At the r²SCAN level, wurtzite Al0.75Sc0.25N with Y on 8.33% of the cation sites ((0001) film at +3% biaxial strain, one quasi-random Al32Sc12Y4N48 cell) (remark: not checked against measurements) shows a piezoelectrically stiffened longitudinal sound velocity along the c axis of 8.31 km/s.